{"compound": "L12 Ir3Nb", "system": "Ta_Ir defect, site fraction 1/24", "method": "PBEsol+DMFT", "largest persistent d-electron local moment in the paramagnet [Bohr magnetons]": 0.059, "largest unscreened (instantaneous) d-shell local moment [Bohr magnetons]": 1.694}
{"compound": "GaNi2P (001) surface", "space_group": "P21/c", "system": "7.8 Å thick layer", "method": "r2SCAN+rVV10", "electronic DOS in a window of about ±0.2 eV centered on the Fermi energy [states/eV per atom]": 0.512}
{"compound": "KNa2Sb", "space_group": "Fm-3m", "method": "DFT-r2SCAN", "heat of formation [eV per atom]": -0.6}
{"compound": "AuInTe2", "space_group": "I-42m", "system": "(001) surface, 6.9 Å film", "method": "DFT-r2SCAN", "E_vac − E_CBM [eV]": 4.1}